DFT results

1. Ba2ScSbO6 [Fm-3m]: DFT-r2SCAN rms displacement along one axis at 0 K (Ba) 0.034 Å, rms displacement along one axis at 0 K (Sc) 0.039 Å, rms displacement along one axis at 0 K (Sb) 0.027 Å, rms displacement along one axis at 0 K (O) 0.058 Å
2. La6FeGe2S14 [No. 143]: DFT-r2SCAN rms displacement along one axis at 0 K (La) 0.037 Å, rms displacement along one axis at 0 K (Fe) 0.052 Å, rms displacement along one axis at 0 K (Ge) 0.041 Å, rms displacement along one axis at 0 K (S) 0.053 Å
3. ZnAlCrS4 [No. 74]: DFT-r2SCAN rms displacement along one axis at 0 K (Zn) 0.045 Å, rms displacement along one axis at 0 K (Al) 0.051 Å, rms displacement along one axis at 0 K (Cr) 0.041 Å, rms displacement along one axis at 0 K (S) 0.047 Å
4. Hg3AsSe4Br [No. 186]: r2SCAN+rVV10 rms displacement along one axis at 0 K (Hg) 0.047 Å, rms displacement along one axis at 0 K (As) 0.046 Å, rms displacement along one axis at 0 K (Se) 0.046 Å, rms displacement along one axis at 0 K (Br) 0.056 Å
5. catamarcaite Cu6GeWS8: DFT-r2SCAN rms displacement along one axis at 0 K (Cu) 0.050 Å, rms displacement along one axis at 0 K (Ge) 0.040 Å, rms displacement along one axis at 0 K (W) 0.031 Å, rms displacement along one axis at 0 K (S) 0.049 Å
6. NbNiP [No. 62]: DFT-r2SCAN rms displacement along one axis at 0 K (Nb) 0.033 Å, rms displacement along one axis at 0 K (Ni) 0.041 Å, rms displacement along one axis at 0 K (P) 0.043 Å
7. Cs3TaSe4 [No. 62]: r2SCAN+rVV10 rms displacement along one axis at 0 K (Cs) 0.052 Å, rms displacement along one axis at 0 K (Ta) 0.037 Å, rms displacement along one axis at 0 K (Se) 0.054 Å
8. LaY2ScSe6 [R3]: r2SCAN+rVV10 rms displacement along one axis at 0 K (La) 0.040 Å, rms displacement along one axis at 0 K (Y) 0.042 Å, rms displacement along one axis at 0 K (Sc) 0.050 Å, rms displacement along one axis at 0 K (Se) 0.046 Å
9. Sr4NF5 [No. 71]: DFT-r2SCAN rms displacement along one axis at 0 K (Sr) 0.041 Å, rms displacement along one axis at 0 K (N) 0.062 Å, rms displacement along one axis at 0 K (F) 0.068 Å
10. CrVO4-type VPO4 [Cmcm]: r2SCAN+U rms displacement along one axis at 0 K (V) 0.038 Å, rms displacement along one axis at 0 K (P) 0.038 Å, rms displacement along one axis at 0 K (O) 0.053 Å
11. Sr5P4 [No. 64]: r2SCAN+rVV10 rms displacement along one axis at 0 K (Sr) 0.044 Å, rms displacement along one axis at 0 K (P) 0.055 Å
12. Ca2CuO2Br2 [No. 139]: r2SCAN+rVV10 rms displacement along one axis at 0 K (Ca) 0.051 Å, rms displacement along one axis at 0 K (Cu) 0.039 Å, rms displacement along one axis at 0 K (O) 0.060 Å, rms displacement along one axis at 0 K (Br) 0.048 Å
13. ZnIn2Se4 [No. 111]: r2SCAN+rVV10 rms displacement along one axis at 0 K (Zn) 0.050 Å, rms displacement along one axis at 0 K (In) 0.042 Å, rms displacement along one axis at 0 K (Se) 0.045 Å
14. C15 ZrMo2 [No. 227]: DFT-r2SCAN rms displacement along one axis at 0 K (Zr) 0.035 Å, rms displacement along one axis at 0 K (Mo) 0.033 Å
15. Ag2Ru2O7 [C2/m]: DFT-r2SCAN rms displacement along one axis at 0 K (Ag) 0.046 Å, rms displacement along one axis at 0 K (Ru) 0.039 Å, rms displacement along one axis at 0 K (O) 0.070 Å
16. BiP4O12 [C2/c]: DFT-r2SCAN rms displacement along one axis at 0 K (Bi) 0.031 Å, rms displacement along one axis at 0 K (P) 0.042 Å, rms displacement along one axis at 0 K (O) 0.061 Å